* CdSiSb<sub>2</sub> (I-42d), Ga substitutional on Si (Ga<sub>Si</sub>), 1 in 8: DFT-LDA (remark: doubtful: it includes the strain energy of another functional's geometry) substitutional energy -0.37 eV
* Bi<sub>2</sub>Sb<sub>4</sub>Te<sub>9</sub> (P3m1), Pb substitutional on Sb (Pb<sub>Sb</sub>) (site 2 of 4), 1 in 12: r2SCAN+D3(BJ) substitutional energy -0.36 eV
* WCrO<sub>4</sub> (Cmmm), Bi substitutional on W (Bi<sub>W</sub>), 1 in 4: GGA-PBEsol (remark: not the ground state) substitutional energy 3.36 eV
* Hg<sub>3</sub>SeTe<sub>2</sub> (Imm2), Au substitutional on Hg (Au<sub>Hg</sub>) (next to 2 Se and 2 Te), 1 in 15: r²SCAN substitutional energy 0.85 eV
* CdSnGeO<sub>4</sub> (Pmc2<sub>1</sub>), Al substitutional on Ge (Al<sub>Ge</sub>), 1 in 4: PET-OMAD-S (machine-learned potential) substitutional energy -3.01 eV
* Ca<sub>2</sub>MgRh<sub>4</sub>As<sub>3</sub> (P-4m2), Bi substitutional on As (Bi<sub>As</sub>) (4-fold site), 1 in 12: rev-vdW-DF2 (remark: doubtful: it includes the strain energy of another functional's geometry) substitutional energy 0.17 eV
* ordered Ba<sub>0.5</sub>Ca<sub>0.5</sub>S (P6<sub>3</sub>/mmc), Na substitutional on Ca (Na<sub>Ca</sub>), 1 in 8: GGA-PBEsol substitutional energy 3.72 eV
* 1T-VS<sub>2</sub> (P-3m1), Te substitutional on vanadium (Te<sub>V</sub>), 1 in 9: r2SCAN+D3(BJ) (remark: doubtful: it includes the strain energy of another functional's geometry) substitutional energy 3.79 eV
* ZrPt<sub>3</sub>S<sub>3</sub>Se<sub>5</sub> (Pm), Cl substitutional on S (Cl<sub>S</sub>) (next to 2 Pt and 1 Zr), 1 in 6: r2SCAN+D3(BJ) substitutional energy 0.03 eV
* tetragonal BaO<sub>2</sub> (I4/mmm), B substitutional on O (B<sub>O</sub>), 1 in 16: r²SCAN substitutional energy 3.03 eV
* In6NP3As2 (Pm), Sn substituting for In (site 2 of 6), 1 in 12: r²SCAN substitutional energy 0.57 eV
* Mg<sub>4</sub>HfSnO<sub>8</sub> (F-43m), Sb substitutional on Sn (Sb<sub>Sn</sub>), 1 in 4: MS-PBEl (remark: doubtful: it includes the strain energy of another functional's geometry) substitutional energy 1.44 eV
* Mg5In (C2), Zn substituting for Mg (site 5 of 5), 1 in 50: r²SCAN substitutional energy 0.16 eV
* GaAl3As3Sb (Amm2), Cd substituting for Al (next to 2 As and 2 Sb), 1 in 12: BEEF-vdW (remark: doubtful: it includes the strain energy of another functional's geometry) substitutional energy 1.16 eV
* YScPd (Pnma), Au substitutional on Pd (Au<sub>Pd</sub>), 1 in 8: OFR2 (remark: doubtful: it includes the strain energy of another functional's geometry) substitutional energy -0.17 eV
* Nb<sub>3</sub>Al<sub>2</sub>C (P4<sub>1</sub>32), Co substitutional on Nb (Co<sub>Nb</sub>), 1 in 12: PET-OMat-S (machine-learned potential) substitutional energy 1.31 eV
* ordered Sn<sub>0.1</sub>Ge<sub>0.2</sub>Si<sub>0.7</sub> (Imm2), Co substitutional on Si (Co<sub>Si</sub>) (site 4 of 7), 1 in 35: optPBE-vdW (remark: doubtful: it includes the strain energy of another functional's geometry) substitutional energy 1.24 eV
* orthorhombic FeSi<sub>2</sub>, Ir substitutional on Si (Ir<sub>Si</sub>) (site 2 of 2), 1 in 16: GGA-PBEsol substitutional energy 2.23 eV
* La<sub>3</sub>MnGaS<sub>7</sub> (P6<sub>3</sub>), As substitutional on S (As<sub>S</sub>) (site 1 of 3), 1 in 14: BEEF-vdW (remark: not the ground state; doubtful: it includes the strain energy of another functional's geometry) substitutional energy 2.81 eV
* chalcopyrite ZnGeAs2 (I-42d), Rh substituting for Zn, 1 in 8: r²SCAN (remark: doubtful) substitutional energy 0.96 eV
* Ca<sub>4</sub>IrO<sub>6</sub> (R-3c), Ba substitutional on Ca (Ba<sub>Ca</sub>) (6-fold site), 1 in 16: GGA-PBEsol (remark: doubtful: two programs disagree under PBEsol) substitutional energy 2.33 eV
* ZnSnSb<sub>2</sub> (I-42d), Si substitutional on Sn (Si<sub>Sn</sub>), 1 in 8: r2SCAN+D3(BJ) substitutional energy 0.46 eV
* La<sub>5</sub>In<sub>3</sub>O (Fmmm), Pb substitutional on In (Pb<sub>In</sub>) (9-fold site), 1 in 12: GGA-PBEsol substitutional energy -0.42 eV
* Zr<sub>3</sub>O (P6<sub>3</sub>22), Pb substitutional on Zr (Pb<sub>Zr</sub>), 1 in 18: GGA-PBEsol substitutional energy 0.95 eV
* Cu3Au-type Pt<sub>3</sub>In, Au substitutional on Pt (Au<sub>Pt</sub>), 1 in 24: r²SCAN substitutional energy 0.32 eV
* Na<sub>2</sub>BaMgP<sub>2</sub>O<sub>8</sub> (P-3), N substitutional on O (N<sub>O</sub>) (5-fold site), 1 in 24: r2SCAN+D4 substitutional energy 5.62 eV
* LiSn<sub>2</sub>BiSe<sub>4</sub> (P2/m), Zn substitutional on Bi (Zn<sub>Bi</sub>), 1 in 4: r²SCAN (remark: doubtful) substitutional energy -0.04 eV
* Ta<sub>3</sub>Al<sub>2</sub>C (P4<sub>1</sub>32), Sc substitutional on Ta (Sc<sub>Ta</sub>), 1 in 12: PET-OMAD-S (machine-learned potential) substitutional energy 0.13 eV
* Y<sub>2</sub>FePt<sub>3</sub>Si<sub>4</sub> (C222), In substitutional on Si (In<sub>Si</sub>) (site 1 of 3), 1 in 12: r²SCAN substitutional energy 1.02 eV
* trirutile-type MgBi<sub>2</sub>O<sub>6</sub>, Cr substitutional on Bi (Cr<sub>Bi</sub>), 1 in 8: DFT-LDA (remark: doubtful: it includes the strain energy of another functional's geometry) substitutional energy -3.01 eV
* Sb2Se2Te (R3m), Zr substituting for Sb (next to 6 Se), 1 in 14: optB88-vdW substitutional energy -2.70 eV
* InS (Pnnm), Bi substitutional on S (Bi<sub>S</sub>), 1 in 16: AM05 (remark: doubtful: it includes the strain energy of another functional's geometry) substitutional energy 2.19 eV